DFT results

Compound & Symmetry & Case & Functional & Remark & Result \\
\hline
rhombohedral Na$_3$Ag$_3$W$_2$O$_6$F$_6$ & #148 & point defect S$_\text{F}$ & r2SCAN with HSE06 band edges & further charges may be stable & zero-phonon line (ZPL) for electron capture at q = 0 2.31 eV; Franck–Condon relaxation energy on electron trapping by the 0 charge state 0.81 eV; ⟨ħω⟩ (e⁻ capture, initial q = 0) 46 meV; classical barrier height E$_b$ for radiationless electron capture at defect charge 0 0.69 eV; luminescence peak if a centre of charge 0 captures an electron radiatively 1.50 eV; FWHM at room temperature of the luminescence from electron capture by a centre of charge 0 0.54 eV \\
orthorhombic intermetallic Y$_4$Ni$_3$Cu & #25 & (011)-oriented surface, Y-terminated, with Y, Ni and Ni beneath & r2SCAN & - & vacuum work function 2.9 eV \\